Simulation summary

ZrGeTe4 in Cmc21, No. 36, temperature: 300 | r²SCAN+rVV10 | c-axis lattice thermal conductivity at room temperature from the Boltzmann transport equation with r2SCAN 2.69 W/mK
ordered CdTe0.5S0.5 in I-42d, No. 122, temperature: 300 | r²SCAN+rVV10 | c-axis lattice thermal conductivity at room temperature from the Boltzmann transport equation with r2SCAN 3.81 W/mK